First-principles data

LDA predicts that Ir2Au2Ga3Al3 [Pm] (-1.6% uniaxial strain along [001]) has a first-shell Au bond distance (max.) of 3.084 Å and an average strain perpendicular to the loading direction of 0.487 %. r²SCAN gives AuCu3Sn4 [Pmma] (-1% biaxial strain in the (001) plane) a first-shell Au bond distance (max.) of 2.933 Å and a strain perpendicular to the (001) plane of 1.043 %. GGA-PBE predicts that AuSn8Sb [C222] has a first-shell Au bond distance (max.) of 2.937 Å. GGA-PBEsol predicts that AuAg2Sn [Pmm2] has a first-shell Au bond distance (max.) of 3.067 Å.